Computed values

## Cd(IO3)2 [P21]
r2SCAN meta-GGA results
density: 5.27 g/cm³
energy above competing phases: 10 meV/atom
cohesive energy: 2.88 eV/atom
measured: Cd(IO3)2 (phase not stated): density = 6.48 g/cm³ (298 K)

## rhombohedral LaLi2I3 [R-3m, rhombohedral]
r2SCAN+rVV10 results
density: 5.23 g/cm³
energy above competing phases: 33 meV/atom
cohesive energy: 3.28 eV/atom
states at Fermi level: 0.21 per eV per atom

## orthorhombic AuCsS [Cmcm, orthorhombic]
r2SCAN meta-GGA results
density: 5.90 g/cm³
energy above competing phases: -30 meV/atom
cohesive energy: 3.27 eV/atom

## GeO2 [P-31m]
r2SCAN meta-GGA results
density: 6.34 g/cm³
energy above competing phases: 125 meV/atom
cohesive energy: 4.88 eV/atom
measured: GeO2 (tetragonal, P42/mnm): cohesive energy = 4.9919 eV per atom (0 K); GeO2 (α): density = 6.239 g/cm³

## tetragonal Re2BaP2 [I4/mmm, tetragonal]
DFT (PBEsol) results
density: 9.59 g/cm³
states at Fermi level: 0.71 per eV per atom

## monoclinic ZnSrNF [P2/c, monoclinic]
r2SCAN meta-GGA results
density: 4.27 g/cm³
cohesive energy: 4.00 eV/atom

## Ca(OH)2 [R-3m]
r2SCAN+rVV10 results
density: 2.19 g/cm³
energy above competing phases: 25 meV/atom
cohesive energy: 4.54 eV/atom
measured: Ca(OH)2 (P-3m1): cohesive energy = 2097.9 kJ/mol (298 K, standard enthalpy of atomisation); Ca(OH)2 (portlandite, P-3m1): density = 2.26 g/cm³ (X-ray density)

## tetragonal Al2Pt2Ba [I4/mmm, tetragonal]
DFT (PBEsol) results
density: 9.34 g/cm³
states at Fermi level: 0.48 per eV per atom